CaMnGa4 in Pmma
functional: r2SCAN
elastic constant (C44): 46.0 GPa
elastic constant (C55): 36.4 GPa
elastic constant (C66): 47.0 GPa

LaSc2In2 in P4/mbm
functional: r2SCAN
elastic constant (C11): 104 GPa
elastic constant (C12): 49.7 GPa
elastic constant (C13): 32.5 GPa
elastic constant (C33): 120 GPa
elastic constant (C44): 40.1 GPa
elastic constant (C66): 43.7 GPa